Computed values

MnAl<sub>2</sub>AsO<sub>8</sub> (space group Cmmm, orthorhombic); r2SCAN+U; Mn a-axis RMS displacement at 298 K: 0.050 angstrom; root mean square displacement (RMSD) of Mn along the crystallographic b axis at 298 K: 0.054 angstrom; Mn c-axis RMS displacement at 298 K: 0.045 angstrom; Al a-axis RMS displacement at 298 K: 0.058 angstrom; root mean square displacement (RMSD) of Al along the crystallographic b axis at 298 K: 0.064 angstrom; Al c-axis RMS displacement at 298 K: 0.051 angstrom
yttrium polyphosphate (YP<sub>3</sub>O<sub>9</sub>) (space group Cc, monoclinic); r²SCAN; stiffness matrix element C<sub>44</sub>: 31.1 GPa; stiffness matrix element C<sub>55</sub>: 25.6 GPa; stiffness matrix element C<sub>66</sub>: 35.5 GPa; stiffness matrix element C<sub>15</sub>: -17.7 GPa; stiffness matrix element C<sub>25</sub>: -2.4 GPa; stiffness matrix element C<sub>35</sub>: -3.0 GPa
Sr<sub>2</sub>CuZn<sub>2</sub>P<sub>3</sub> (space group P6<sub>3</sub>/mmc, hexagonal); r²SCAN; mean atomic volume: 20.6 A^3/atom
2H-molybdenum(IV) selenide (space group P6<sub>3</sub>/mmc, hexagonal); r2SCAN and r2SCAN+rVV10; max. polar LO freq.: 354 cm^-1